compound & system & functional & remark & indium-115 quadrupolar coupling C_Q [MHz] \\
\hline
glassy InGaZnO4 & In atom (bonded to 6 O; 2.78 Å from the defect) at interstitial H (charge +1; as a hydroxyl; nearest metals Zn at 2.2 Å, In at 2.6 Å, Ga at 2.7 Å, In at 2.8 Å and Ga at 2.9 Å) & HSE06 on r2SCAN geometries & such values missed their lab check, which had only other elements; a learned potential made the glass & 111 \\